First-principles data

r2SCAN meta-GGA predicts that a Ga atom (bonded to 5 O; 3.80 Å from the defect) at interstitial H (charge +1; as a hydroxyl; nearest metals Ga at 2.5 Å, In at 2.9 Å, In at 2.9 Å, Ga at 3.0 Å and Ga at 3.2 Å) in amorphous ternary oxide containing indium and gallium in a mole ratio of 1 to 2 (remark: not checked against measurements; a learned potential made the glass; the structure isn't a minimum in HSE06; without the cell's charged background, about 0.2 eV higher per unit of positive charge; with the core hole its sign may differ) has a Ga 1s XPS binding energy shift (initial-state approximation) referenced to the mean of all Ga sites in the defect-free film of -0.38 eV and a Ga 1s binding energy shift without final-state effects, relative to the same atom in the absence of the defect of -0.07 eV.

DD-r2SCAN predicts that substitutional B on the Si site complexed with substitutional F on the O site in hafnon (HfSiO₄) (ground-state structure at each charge state q) (remark: the supercell may bias an open shell's anisotropy; not checked against measurements) has a lowest principal elastic dipole moment at charge +1 and EF = Ev (positive sign: defect expands the lattice) of -7.5 eV, an intermediate principal value of the elastic dipole tensor (positive = expansive) for charge state +1, Fermi level at the VBM of -6.3 eV and a largest elastic dipole eigenvalue at charge +1, Fermi energy at the valence-band maximum (positive if the lattice expands) of 4.1 eV.